At the r2SCAN level, ZrVB₂ (space group #38) shows a mean atomic volume of 11 Å³/atom.
According to HSE06, Cs₃La₂DySe₆ (space group #12) (remark: 4f levels left out) has a calculated bandgap of 2.8 eV.
At the r2SCAN+rVV10 level, Ba₂MnTiSe₆ (space group #164) shows a mean atomic volume of 25 Å³/atom.
According to r2SCAN, Co3Ir (space group Pmm2) has a bare conduction-electron plasma energy Ep of 5.58 eV, a minimum principal-axis bare plasma energy ħω_p,min of 5.12 eV, a lowest plasmon energy ħω_pl of 20.91 eV, a plasmonic quality factor −ε1/ε2 at 633 nm of 0.24, an opaque-surface solar absorptance α_sol of 32 % and a T_vis of a 10 nm film of 12 %.